Calculated properties

DFT-r2SCAN predicts that InHf4N3 (P-6m2) has a shear modulus of 131 GPa and a Young's modulus of 321 GPa.

DFT-r2SCAN predicts that RbGa7 (#166) has a shear modulus of 22 GPa and a Young's modulus of 58 GPa.

r2SCAN+rVV10 gives MgBe2N2 (P-3m1) a shear modulus of 184 GPa and a Young's modulus of 423 GPa.

DFT-r2SCAN gives Eu3Si6O9N4 (P3) a shear modulus of 58 GPa and a Young's modulus of 142 GPa.

DFT-r2SCAN predicts that Sc6Ni16Ge7 (Fm-3m) has a shear modulus of 77 GPa and a Young's modulus of 199 GPa.

r2SCAN+rVV10 gives cubic Laves phase HfW2 a shear modulus of 104 GPa and a Young's modulus of 272 GPa.

r2SCAN+rVV10 gives Pb3TiO5 (Pmm2) a shear modulus of 31 GPa and a Young's modulus of 79 GPa.

DFT-r2SCAN gives SrCa2Ag4 (#71) a shear modulus of 17 GPa and a Young's modulus of 44 GPa.